Computed values

formula & symmetry & case & method & remark & result \\
\hline
HfO$_2$ (polar orthorhombic, No. 29) doped with Sc and Mo on 12.5% and 6.25% of the cation sites respectively & - & stress-free, one quasi-random Hf26Sc4Mo2O64 cell, single domain, axis 1 the long one and 3 along the polarization as counted from fluorite & DFT (r2SCAN) & not checked against measurements & elastic modulus C11 302 GPa; elastic modulus C22 372 GPa; elastic modulus C33 381 GPa; elastic modulus C23 116 GPa; elastic modulus C13 79 GPa; elastic modulus C12 108 GPa \\
InGaZnO$_4$ (amorphous) & - & reaction Zn-O + CH3OH → Zn-OCH3 + H-O of one molecule with one Zn-O bond, at one 1.99 Å bond picked for a low product, with the attacked Zn bonded to 5 O, and the leaving O to 1 Ga, 2 Zn and 1 In at angles of 88°, 104° and 137° to the bond, in the product & r2SCAN+rVV10 & a learned potential made the glass; other bonds change too; the molecule splits at another bond first; the attacked bond doesn't fully break & interatomic distance from the attacked Zn center to the leaving-group O 2.03 angstrom; Zn···O separation of the attacked centre and the guest molecule's O 2.17 angstrom; O–H distance (O from the molecule, H the transferred atom) 4.13 angstrom; d(O_leaving–H_transferred) 1.00 angstrom \\
substitutional nitrogen (N_O) near the interface in an amorphous SiO$_2$-on-InGaZnO$_4$ stack, both layers amorphous & - & 6.5 Å into the amorphous InGaZnO4 from interface 1, at a site bonded to 1 Ga + 1 In + 1 Zn, Fermi level at the VBM of amorphous InGaZnO4, against N2 molecules and O2 molecules & HISS & one site in one model; not checked against measurements & E^f (q = +2) -0.71 eV; E^f (q = 0) 4.75 eV; E^f (q = -1) 7.20 eV \\
TaSi$_2$ & No. 180 & free-standing [2-1-10] nanowire (d = 0.83 nm), 18 atoms per repeat, as Ta6Si12 & PBEsol on rescaled r2SCAN geometries & partly reconstructed from the ideal cut & density of states at the Fermi level 0.312 states/(eV atom) \\
ordered Ga$_{0.25}$Al$_{0.75}$P & No. 215 & nickel at an interstitial site, an ordered alloy & DD-RSH-CAM & a lower state may be missing; a further charge may be stable; this method missed its lab check & most positive stable charge state 2 e; lowest stable defect charge state 0.00 e \\
gas-phase dissociative ionization e⁻ + Ir(acac) → Ir⁺ + acac + 2 e⁻ & - & acac: acetylacetonato & CCSD(T)//ωB97X-D3(BJ) & not checked against measurements; a large triples correction; includes a large, rough spin-orbit shift; a ground state's spin is unsure & thermodynamic energy threshold E$_{thr}$ at 0 K 11.97 eV \\
F-43m AlP with [Cd_Al] = 1.5×10²¹ cm⁻³ (6.25% of Al sites) & - & periodic array of neutral dopants, at the undoped r2SCAN lattice, no spin-orbit coupling & HSE06 on r2SCAN geometries & not checked against measurements & host-core-aligned shift of the valence band maximum (VBM) with doping 0.238 eV; valence-band-edge spectral weight after doping 79 %; Cd-projected weight of the valence-band edge 6.8 %; conduction-band shift ΔE$_c$ relative to the undoped crystal, aligned at the host cores 0.105 eV; conduction-band-edge spectral weight after doping 97 %; proportion of the CBM wavefunction residing on Cd 3.3 % \\
a shorted capacitor of wurtzite Al0.67Sc0.33N (0001) between Ti-ended TiN(111) electrodes & - & 8 cation planes thick, ordered alloy with zigzag chains of the rarer cation, rock-salt TiN strained to fit the film, abrupt single-domain model, polarized from bottom to top, with one N vacancy in the layer of cation plane 3 from the bottom, one per 55 Å², neutral cell & r2SCAN+rVV10 & not checked against measurements; the electrode is strained by up to 5.6% & distance between the vacant site and its nearest Sc neighbour in the relaxed structure 2.12 angstrom; distance between the vacant site and its nearest Al neighbour in the relaxed structure 1.93 angstrom \\
HfO$_2$ & No. 29 & oxygen self-interstitial adjacent to a titanium dopant on a hafnium site, charge 0, at a 3-fold site of O, C1 symmetry, local vibrational mode: the only one, mainly a stretch of O-O & DFT (r2SCAN) & the structure may be metastable in r2SCAN & KE(defect O)/KE(mode) 0.49; fraction of the mode's kinetic energy on one O atom 1.44 Å from the defect O atom 0.48 \\
Ni$_3$Si & No. 221 & rhenium dopant on a silicon site, rich limits set by the pure elements or spontaneous vacancies, ignoring other compounds & optB86b-vdW on r2SCAN geometries & not checked against measurements & solution energy of Re under Ni-rich conditions, relative to bulk Re 0.38 eV; solution energy of Re under Si-rich conditions, relative to bulk Re 2.19 eV \\
the gas-phase ligand exchange Ru(CH3)Cp(CO)2 + SiH3N(CH3)2 → Ru(N(CH3)2)Cp(CO)2 + SiH3CH3 & - & - & ωB97X-D3(BJ) & - & internuclear separation of the reacting Ru–C bond in the first reactant 2.12 angstrom; MBO(Ru–C) for the reacting bond in the first reactant 0.94; q(Ru) (Hirshfeld, reactant 1) 0.33 e; R_Si–N (reacting bond in reactant 2) 1.72 angstrom; MBO(Si–N) for the reacting bond in the second reactant 1.11; q(Si) (Hirshfeld, second reactant) 0.34 e \\
ZrN & No. 225 & rhenium dopant on a zirconium site & PBEsol on r2SCAN geometries & not checked against measurements & Re impurity formation energy, referenced to bulk Re and bulk Zr 4.96 eV \\
Si(111) with a full monolayer of OH groups in on-top sites & - & band of the symmetric Mo-O stretch of O bonded to Mo (one mode per cell) at the reacting site after the step O-H* + MoO2Cl2 → O-MoO2Cl* + HCl, 1.2 nm² cell & r2SCAN+rVV10 & an idealized termination; the product may have lower forms & harmonic vibrational frequency 991 1/cm; harmonic wavenumber ν̃ of the deuterated analogue (D instead of H) 991 1/cm \\
the aqueous cleavage of the Si-H bond of SiH2(GeH3)-H (a cluster model of SiGe) by HF2⁻ with NH4⁺ & - & 3 further explicit waters, etchant at 1 mol/L, its parts already together, associative path & ωB97M-V/SMD//B3LYP-D4 & this method missed its lab check; the change with temperature is unreliable & Gibbs energy of activation at 80 °C taken as the largest increase from the reactants or any preceding minimum 85.9 kJ/mol; log10 of the Eyring rate constant per bond (s⁻¹) at 80 °C and 1 M preassociated etchant 0.2 \\
near-interface Si2O≡Si• center with added Cl in HfSiO$_4$/Si(001) & - & 0.7 Å into the Si from interface 1, the upper (001) face of Si against HfSiO4 & DFT (r2SCAN) & one site in one model; the site was built around H, so may be tight; a lower structure may be missing; not checked against measurements & defect passivation energy with chemical potentials set by Cl$_2$ molecules (Fermi energy at Si midgap, negative if exothermic) -2.71 eV; passivation energy with HCl, releasing 1/2 H$_2$ (negative if exothermic, Fermi level at Si midgap) -1.74 eV \\
zinc-blende CdTe & - & chlorine at an interstitial site & r2SCAN+rVV10 with HSE06 band edges & a lower state may be missing & no-phonon line energy for electron trapping by the defect in charge state 0 1.26 eV; Franck–Condon relaxation energy on electron trapping by the 0 charge state 1.23 eV; mean phonon energy ħω for electron capture at q = 0 13 meV; lower bound to the Huang-Rhys S factor for electron capture at a centre in charge state 0 93.9; classical barrier for nonradiative electron capture in the 0 charge state 0.00 eV \\
Fe/Hf(0001) (single adatom) & - & - & RPBE & the same calculation in r2SCAN+rVV10 missed its lab check on barriers; the adatom is metastable, as it's lower once it enters or rearranges the surface; functionals disagree on its spin; the slab's magnetism may be an artefact & adatom migration barrier for hopping in the most favourable direction 0.148 eV \\
LaCl$_3$(s) & P63/m & etch reaction LaCl3(s) + 2 CH3COOH(g) → LaCl(CH3COO)2(g) + 2 HCl(g) & rev-vdW-DF2//r2SCAN+rVV10 & only r2SCAN+rVV10 has a lab check's verdict & overall reaction energy per removed atom 2.72 eV \\
zincblende ZnS(110) surface with one H$_2$S adsorbed per surface Zn atom and 1/3 of the molecules dissociated to SH + H & - & band of the symmetric S-H stretch of hydrogen-bonded SH2 bonded to Zn (one mode per cell) at the reacting site after the step S-H* + MoO2Cl2 → S-MoO2Cl* + HCl, 1.2 nm² cell & r2SCAN+rVV10 & not checked against measurements; the product may have lower forms & surface-normal component of the infrared intensity per cell 4.4 km/mol \\
alpha-quartz SiO2 & P3221 & Zr on Si's site next to interstitial K, charge +1, atom: K with 8 O at 2.43 to 2.96 Å and 5 Si at 2.99 to 3.13 Å, part of the defect & DFT (r2SCAN) & - & ground-state q$_{Bader}$(K) 0.83 e \\
Nb(110) surface carrying 4.3 adsorbed nitrogen atoms per nm², with no termination before adsorption & - & 0.92 nm² cell & r2SCAN+rVV10 & - & pre-modification mean Bader charge of surface Nb that becomes bonded to 1 added N -0.01 e; ⟨q$_{Bader}$⟩ after modification, surface Nb coordinated by 1 added N 0.31 e; avg. Nb-Nb back bond length, surface before modification, intact bonds, surface Nb with 1 added N 2.840 angstrom; ⟨d(Nb–Nb)⟩ of the intact back bonds after modification for surface Nb bonded to 1 of the added N atoms 2.885 angstrom \\
surface-fluorinated monoclinic ZrO$_2$(-111) (F coverage: 18.0 atoms/nm²) & - & reaction Zr(dmae)* + 3 F* → Zr vacancy + ZrF3(dmae)(g) (dmae = 2-dimethylaminoethoxide) at a top Zr atom (originally bonded to 6 F; already out on the surface, 6.4 Å from its lattice site), in a rebuilt form of the surface, 1.33 nm² cell & RPBE//r2SCAN+rVV10 & not checked against measurements; the surface has many rebuilt forms, and lower ones may exist; the surface is metastable, as it has a lower form & ΔE$_{des}$ of the etch product 0.17 eV \\
hafnon (HfSiO$_4$) & - & yttrium dopant on a hafnium site adjacent to a nitrogen dopant on an oxygen site, charge 0, spin 1, about Cs symmetry, nucleus: O with 1 Si at 1.63 Å and 2 Hf at 2.13 to 2.29 Å, 2.59 Å from the atom with the most spin, mean of 2 alike & hybrid DFT (HSE06) & - & p contribution to the site's PAW-sphere spin magnetisation 0.057 electrons \\
antipolar HfO$_2$ (Pbca, No. 61) with 1.56% C occupancy of the anion positions and 1.56% of the O positions unoccupied to compensate & - & stress-free, Hf32CO62 cell & DFT (r2SCAN) & not checked against measurements & calculated band gap (counting any defect levels) 2.7 eV \\
OsAl & Pm-3m & Si on Al's site, rich limits set by the pure elements or spontaneous vacancies, ignoring other compounds & DFT (r2SCAN) & not checked against measurements & solution energy of Si under Os-rich conditions, relative to bulk Si -1.13 eV; solution energy of Si under Al-rich conditions, relative to bulk Si -0.24 eV \\
NH$_3$-assisted hydrolysis of the Si–O bond in Si(CH$_3$)$_2$(OH)-OSi(OH)$_3$ (a low-k organosilicate cluster model) in aqueous solution & - & 3 further explicit waters, etchant at 1 mol/L, associative path & ωB97M-V/SMD//B3LYP-D4 & this method missed its lab check & Gibbs energy of activation at 25 °C taken as the largest increase from the reactants or any preceding minimum 87.6 kJ/mol; log₁₀(k$_{TST}$/s⁻¹) per bond (25 °C, [etchant] = 1 M) -2.5; common logarithm of the per-bond second-order rate constant k$_2$ in L mol⁻¹ s⁻¹ (Eyring theory, 25 °C, infinite dilution) -2.5 \\
amorphous In2O3 & - & In atom (bonded to 6 O; 3.53 Å from the defect) at an O vacancy (charge +2; the missing O was bonded to 3 In; nearest metals In at 2.2 Å, In at 2.4 Å, In at 2.6 Å, In at 3.0 Å and In at 3.4 Å) & HSE06 on r2SCAN geometries & such values missed their lab check, which had only other elements; a learned potential made the glass & nuclear quadrupole interaction constant C_Q(¹¹⁵In) -185 MHz \\
wurtzite AlN & No. 186 & nitrogen vacancy adjacent to a beryllium dopant on an aluminum site, charge -1, spin 1/2, about Cs symmetry, nucleus: Al with 3 N at 1.92 to 1.96 Å, 2.98 Å from the atom with the most spin, mean of 2 alike & r2SCAN on HSE06 geometries & the isotropic part lacks core polarization & ²⁷Al isotropic hyperfine coupling constant 79.1 MHz; b(²⁷Al) = (A$_∥$ − A$_{iso}$)/2 14.6 MHz \\
pristine Ru(0001) slab & - & band of the rock of CH2 bonded to O and Ru (mixed with the twist of CH2 bonded to O and Ru; one mode per cell) at the reacting site after the step OMe* → H2C=O* + H* (earlier: OMe is adsorbed alone), 1.0 nm² cell & rev-vdW-DF2 & not checked against measurements; the product may have lower forms & surface-normal component of the infrared intensity per cell 0.0 km/mol \\
aqueous [Sn(H2PO4)2(H2O)] & - & distorted trigonal pyramidal, singlet, ligand bound by 2 phosphoryl O, protonated at phosphoryl O ×4; ligand, in any protonation state: phosphate & ωB97M-V/SMD//B3LYP-D4 with no outer waters & - & q$_{IAO}$(Sn) 1.24 e; avg. IAO charge on a bound H$_2$PO$_4$ ligand -0.68 e; IAO fragment charge of coordinated H2O 0.11 e; IAO charge on the most positive H 0.444 e \\
amorphous indium gallium zinc oxide with an atomic ratio of In:Ga:Zn = 2:1:2 & - & Ga atom (bonded to 4 O; 3.57 Å from the defect) at an O vacancy holding one H (charge +1; as H on metal; the missing O was bonded to 2 In and 1 Zn; nearest metals In at 2.0 Å, Zn at 2.1 Å, In at 2.1 Å, Zn at 2.9 Å and Ga at 3.6 Å) & DFT (r2SCAN) & not checked against measurements; a learned potential made the glass; without the cell's charged background, about 0.2 eV higher per unit of positive charge; with the core hole its sign may differ & initial-state ΔBE(Ga 1s) vs. the Ga mean in the defect-free film 0.26 eV; Ga 1s BE shift (initial state only, same atom, defective minus pristine) 0.09 eV \\
amorphous Ga-Zn oxide (Ga:Zn = 2:1) & - & Zn atom (bonded to 4 O; 2.42 Å from the defect) at interstitial H (charge +1; as a hydroxyl; nearest metals Zn at 2.4 Å, Ga at 2.5 Å, Ga at 2.8 Å, Ga at 2.8 Å and Ga at 2.9 Å) & DFT (r2SCAN) & not checked against measurements; a learned potential made the glass; includes a lasting rearrangement of the glass; without the cell's charged background, about 0.2 eV higher per unit of positive charge; with the core hole its sign may differ & initial-state ΔBE(Zn 1s) vs. the Zn mean in the defect-free film 0.06 eV; Zn 1s BE shift (initial state only, same atom, defective minus pristine) 0.21 eV \\